First-principles data

CH2CHCHCH2 adsorbed on Ir(100) by rev-vdW-DF2 => nearest surface Ir distance from adsorbate C 2.13 Å, longest C-C bond length in the adsorbate 1.47 Å